{"formula": "tetragonal CuIr2Ti", "sg": "P4/mmm, #123", "xc": "PET-OMAD-S (machine-learned potential)", "formation energy [eV/atom]": -0.5}
{"formula": "tetragonal Na2SiTe4Zn", "sg": "I-4, #82", "xc": "PET-OMAD-S (machine-learned potential)", "formation energy [eV/atom]": -0.4}